Sr2ZnBiP (P21/m), Bi on P's site, in the growth that favours it most
functional: r2SCAN+rVV10 with HSE06 band edges
energy of defect formation with the Fermi level at the gap centre: 0.99 eV